First-principles data

Si(111):H, one H on each top Si atom, after substituting F for 5.2 H per nm², removal of one surface atom as SiF(g), surface area of 1.15 nm² per cell; r2SCAN+rVV10 (remark: not checked against measurements; an upper bound); removal energy at the easiest site found, with any ligands taken from the surface: 6.20 eV
initially clean Cu(110) after adsorption of 22.3 O atoms per nm², removal of one surface atom as Cu(g), surface area of 0.72 nm² per cell; RPBE//r2SCAN+rVV10 (remark: not checked against measurements; a rebuilt layer, which a real surface needn't reach; an upper bound; r2SCAN+rVV10's magnetism here may be an artefact); removal energy at the easiest site found, with any ligands taken from the surface: 3.60 eV
Si₀.₅Ge₀.₅(100)-(2×1) with one H per dimer atom, after adsorption of 1.6 HCl per nm², removal of one surface atom as SiH2(g), surface area of 1.23 nm² per cell; RPBE//r2SCAN+rVV10 (remark: not checked against measurements; a rebuilt layer, which a real surface needn't reach; an upper bound; one random arrangement of the alloy); removal energy at the easiest site found, with any ligands taken from the surface: 3.38 eV